First-principles data

With r2SCAN+rVV10, we obtain for a (0 0 1)-oriented surface of LaPdIn5 (P4/mmm) a γ_surf of 0.97 J m-2.

Calculations on a (12-38)-oriented surface of TiNb4Mo3 (R-3m) with GGA-PBEsol yield a γ_surf of 2.88 J m-2.

With r²SCAN, we obtain for a (11-20)-oriented surface of Ca2SiO4 (dicalcium silicate) (P-3m1) a γ_surf of 1.10 J m-2.

Calculations on a (1 0 -1)-oriented surface of Ba5YO6 (C2/m) with r2SCAN+rVV10 yield a γ_surf of 0.55 J m-2.